First-principles data

- vacuum-separated ZrO2 (101) slab containing 6 cation planes and constructed from the tetragonal structure (space group P42/nmc), indices referred to a 3.6 × 3.6 × 5.2 Å cell, clean surfaces, 1 Mg substituting for Zr and 1 O vacancy per 45 Å² surface cell, dopants in the top cation layer: LDA on r²SCAN+rVV10 geometries (remark: not checked against measurements) Mg substitution energy, rocksalt MgO consumed and monoclinic ZrO2 produced 0.353 eV per Mg, change in the vacuum level difference across the slab relative to the undoped slab (surface closer to the dopants minus surface farther away) -0.24 eV
- unsupported (100) nanosheet comprising 6 cationic layers of orthorhombic Pca21-HfO2, magnesium substituted for hafnium in the outermost cation layer, 1 Mg and 1 oxygen vacancy per 51 Å² (1×2) cell, bare surfaces, polar axis along c: r²SCAN+rVV10 (remark: not checked against measurements; the doped film is only metastable) Mg substitution energy, rocksalt MgO consumed and monoclinic HfO2 produced 0.272 eV per Mg, change in the vacuum level difference across the slab relative to the undoped slab (surface closer to the dopants minus surface farther away) -0.01 eV